{"compound": "Hg1 S2 Se2 Zn3", "space_group": "R3m", "method": "r2SCAN", "atomic volume [A^3/atom]": 22.7}
{"compound": "Al2 As2 B1 Sb1", "space_group": "Imm2", "method": "LDA", "ΔE_f [eV per atom]": -0.14}